Within HSE06, Be3 Cd5 S7 Te1 in Cm, #8 (ε_[010] = -2%, uniaxial) is found to have a computed Eg of 2.2 eV.